Computed values

## Sc5PSe5 (C2/m)
r²SCAN results
optical absorption per unit volume of a small spherical particle in water between 400 and 700 nm: 6.9 μm²/μm³
optical absorption per unit volume of a small spherical particle in water between 700 and 1350 nm: 16 μm²/μm³

## orthorhombic Sr2PtGa3 (Fmmm, #69)
r²SCAN results
optical absorption per unit volume of a small spherical particle in water between 400 and 700 nm: 34 μm²/μm³
optical absorption per unit volume of a small spherical particle in water between 700 and 1350 nm: 7.1 μm²/μm³

## tetragonal CaY3Pd12 (P4/mmm, #123)
r²SCAN results
optical absorption per unit volume of a small spherical particle in water between 400 and 700 nm: 9.8 μm²/μm³
optical absorption per unit volume of a small spherical particle in water between 700 and 1350 nm: 6.6 μm²/μm³

## orthorhombic Pd3Cu3Zn2 (Pmmm, #47)
r²SCAN results
optical absorption per unit volume of a small spherical particle in water between 400 and 700 nm: 20 μm²/μm³
optical absorption per unit volume of a small spherical particle in water between 700 and 1350 nm: 4.3 μm²/μm³

## Cr2Ni9Sb (P4/mmm)
r²SCAN results
optical absorption per unit volume of a small spherical particle in water between 400 and 700 nm: 13 μm²/μm³
optical absorption per unit volume of a small spherical particle in water between 700 and 1350 nm: 3.3 μm²/μm³

## Ca2Pd5Ga5 (Pmmm)
r²SCAN results
optical absorption per unit volume of a small spherical particle in water between 400 and 700 nm: 28 μm²/μm³
optical absorption per unit volume of a small spherical particle in water between 700 and 1350 nm: 4.5 μm²/μm³

## rhombohedral Cu5Ge2 (R-3m, #166)
r²SCAN results
optical absorption per unit volume of a small spherical particle in water between 400 and 700 nm: 27 μm²/μm³
optical absorption per unit volume of a small spherical particle in water between 700 and 1350 nm: 1.7 μm²/μm³

## orthorhombic La2Pt5Zn3 (Ibam, #72)
r²SCAN results
optical absorption per unit volume of a small spherical particle in water between 400 and 700 nm: 15 μm²/μm³
optical absorption per unit volume of a small spherical particle in water between 700 and 1350 nm: 5.0 μm²/μm³

## ScMg2HfPd4 (R-3m)
r²SCAN results
optical absorption per unit volume of a small spherical particle in water between 400 and 700 nm: 31 μm²/μm³
optical absorption per unit volume of a small spherical particle in water between 700 and 1350 nm: 4.4 μm²/μm³

## trigonal TaMo2 (P-3m1, #164)
r²SCAN results
optical absorption per unit volume of a small spherical particle in water between 400 and 700 nm: 11 μm²/μm³
optical absorption per unit volume of a small spherical particle in water between 700 and 1350 nm: 3.9 μm²/μm³

## tetragonal ordered Ga0.8Al0.2 (P4/mmm, #123)
r²SCAN results
optical absorption per unit volume of a small spherical particle in water between 400 and 700 nm: 7.2 μm²/μm³
optical absorption per unit volume of a small spherical particle in water between 700 and 1350 nm: 1.4 μm²/μm³

## tetragonal ScZrAuIn (P4mm, #99)
r²SCAN results
optical absorption per unit volume of a small spherical particle in water between 400 and 700 nm: 17 μm²/μm³
optical absorption per unit volume of a small spherical particle in water between 700 and 1350 nm: 6.9 μm²/μm³